Computed values

Bi8 Cu3 Li1 Te2 (space group R3m)
functional: HSE06, intrinsic part, bands filled at 300 K
σ_SH (HSE06): 296 ħ/e S/cm
HSE06 intrinsic SHC for a spin current polarized along its flow direction: 528 ħ/e S/cm

Bi4Te (space group Cm)
functional: HSE06, intrinsic part, bands filled at 300 K
σ_SH (HSE06): 599 ħ/e S/cm
HSE06 intrinsic SHC for a spin current polarized along its flow direction: 365 ħ/e S/cm